compound	space group	measured	method	result
niobium disulfide	R-3m	NbS2 (phase not stated): band gap = 0 eV (a metal, no gap)	LDA (VWN)	computed band gap 0.0 eV
Hf4GaPb	I422	-	r2SCAN+SOC	energy of formation -0.3 eV/atom